Calculated properties

- 4H-SiC (P63mc), B on Si's site next to S on C's site: r2SCAN meta-GGA (0/+1) charge transition level above the VBM 2.56 eV
- ordered Mg0.5Cd0.5Te (No. 122), point defect V_Te, at the defect's most favorable μ limit: r²SCAN+rVV10 with HSE06 band edges (remark: further charges may be stable) formation energy with the Fermi level at midgap 2.15 eV